{"compound": "Rb4V2O7", "space_group": "C2/m, #12", "method": "HSE06", "computed band gap [eV]": 5.21}
{"compound": "Cs2TeO4", "space_group": "Pnma, #62", "method": "HSE06", "computed band gap [eV]": 4.92}